DFT results

We ran DFT-PBEsol on the (11-20) surface of rhombohedral Al4C3 (R-3m) (6.7 Å film) and found that its theoretical smallest direct gap is 1.663 eV.

When the (010) surface of InGa2Al2As5 (Cm) (6.2 Å film) is calculated with PBE+D3(BJ), the theoretical smallest direct gap is 0.821 eV.